Crystal & Space group & Case & Method & Remark & Result \\
\hline
CuBiO2 & P-1 & Ni substituting for Cu (site 2 of 2), 1 in 6 & PBEsol & doubtful: it relaxed to a cell whose proportions differ from the given one's by over 8% & computed widest gap near the Fermi level 0.202 eV; computed gap between filled and empty levels 0.155 eV \\
LaCo5P3 & Cmcm & Cl substituting for P (6-fold site), 1 in 12 & PBEsol & - & substitution energy 2.9 eV \\
TiCu2Al & P63/mmc & (10-10) surface, 3.5 Å film & optPBE-vdW & doubtful: it includes the strain energy of another functional's geometry & surface energy 2.0 J/m2 \\
ZrHgS$_{2}$(11-20) slab & R-3m & slab thickness = 7.2 Å & HSE06 & - & electron affinity 4.2 eV \\